PBEsol gives TaZn3 [Pm-3m] a density of states within about 0.2 eV of the Fermi level of 0.314 states/eV per atom and a mean Fermi velocity of 5.945 10⁵ m/s.
PET-OMat-S (machine-learned potential) gives NiAgCu4Al2 [R3m] an elastic constant C44 of 30.95 GPa, a Poisson's ratio (Hill average) of 0.389, a longitudinal speed of sound in a polycrystal of 4.803 km/s, a transverse speed of sound in a polycrystal of 2.046 km/s and an elastic Debye temperature of 293.1 K.
MACE-MPA-0 (machine-learned potential) predicts that PdCo2IrSi4 [No. 6] has a lowest optical phonon at the zone centre (negative if imaginary) of 97.05 cm⁻¹.
PBEsol predicts that NiCo2IrSi8 [No. 123] (under 4 GPa pressure) has a lattice constant a of 5.348 Å, a lattice constant c of 5.456 Å, a density of 6.314 g/cm³, a mean distance to the nearest neighbour of 2.307 Å and a mean distance from the Ir site to its 8 nearest neighbours of 2.412 Å.